Calculations on CsNaF2 (space group R-3m) with PW91 (remark: doubtful) yield a mh* (harmonic average over directions) of 2.330 m_e. With r2SCAN+D3(BJ), we obtain for rhombohedral ordered BiSbS₁.₅Se₁.₅ (space group R3m) (under uniaxial strain of +1.5% in the [11̄00] direction, other dimensions fixed) (remark: doubtful) a mh* (harmonic average over directions) of 0.414 m_e. With PBEsol, we obtain for orthorhombic Mg₇PbSe₆Te₂ (space group Amm2) a mh* (harmonic average over directions) of 2.208 m_e. Calculations on KSbS2 (space group C2/c) with SCAN yield a mh* (harmonic average over directions) of 0.895 m_e.